First-principles data

Task: estimate the HSE result for Ba4PbSeBr2 (P2/m, monoclinic).
Answer: theoretical band gap 0.00 eV